DFT results

Q: What does HSE06-D3(BJ)//r2SCAN+rVV10 give for the etch step (*Ge)(*GeH)2Ge(CH3) + HCl(g) → (*Ge)(*GeH)GeCl(CH3) + *GeH2 (HCl breaking the Ge-Ge chain bond) on Ge(110) with a monolayer of H (one on each outermost Ge atom) (supercell cross-section 1.36 nm²) (remark: its k-points omit Γ, so the gap may be too wide)?
A: The calculated electronic gap of the starting thin slab model, counting surface states is 2.47 eV, the pre-reaction highest occupied energy level of the slab with respect to vacuum is -5.03 eV, the lowest unoccupied level of the slab relative to the vacuum level before reaction is -2.56 eV, the calculated electronic gap of the thin slab model at the TS geometry, counting surface states is 2.12 eV and the calculated gap between the highest occupied and lowest unoccupied levels of the thin slab with adsorbed products, including surface states is 1.84 eV.

Task: estimate the HSE06-D3(BJ)//r2SCAN+rVV10 result for the reaction O-Zr(NEtMe)3* + NH2 → O-Zr(NEtMe)2(NMeCHMe)* + NH3 (hydrogen abstraction by a radical; following O-H* + Zr(NEtMe)4 → O-Zr(NEtMe)3* + HNEtMe; the grafted Zr is bonded to one O and one OH of the surface) on α-cristobalite SiO<sub>2</sub>(101) with a single-silanol density of 4.9 nm⁻² (slab area 1.63 nm² per cell) (remark: the saddle may be that of another motion).
Answer: calculated E<sub>gap</sub> (thin slab, incl. surface states, TS) 2.55 eV

Q: What does r2SCAN+rVV10 give for the etch step (*N)2SiF2 + HF(g) + H2O(g) → (*N)SiF3 + *NH + H2O(g) (HF breaking the Si-N back bond, with H2O as the proton's relay; once the site has reacted with 1 HF) on amorphous Si<sub>3</sub>N<sub>4</sub> with NH<sub>2</sub> and NH surface densities of 4.3 and 4.3 nm⁻² (Si site with initial bond lengths Si-F 1.59, 1.60 Å and Si-N 1.71, 1.73 Å, breaking the 1.71 Å bond, 1.16 nm² cell) (remark: its edge-sharing tetrahedra may be unusually reactive; one patch of a glass that a learned potential made; one site of one small amorphous model; the surface is metastable, as it has a lower form)?
A: The calculated thin-slab band gap including surface states after the reaction step and removal of any gaseous product is 3.90 eV.

Q: What does HSE06-D3(BJ)//r2SCAN+rVV10 give for the reaction CH3* + H* → CH4(g) (recombinative desorption) at facing atoms of two dimer rows (Si-CH3 and Ge-H) on otherwise clean Si(001) 2×1 (slab area 2.36 nm² per cell) (remark: a bare dimer is flat rather than buckled in some state; its k-points omit Γ, so the gap may be too wide)?
A: The calculated E<sub>gap</sub> (thin slab, incl. surface states, before reaction) is 0.94 eV, the vacuum-aligned highest occupied eigenvalue of the initial slab is -5.24 eV, the slab LUMO energy relative to vacuum before the reaction step is -4.30 eV, the calculated E<sub>gap</sub> (thin slab, incl. surface states, TS) is 0.80 eV, the calculated band gap of the thin slab after the reaction step (surface states included, any gas-phase product removed) is 0.95 eV and the ε<sub>HOMO</sub> of the product slab relative to the vacuum level after removal of any volatile product is -5.48 eV.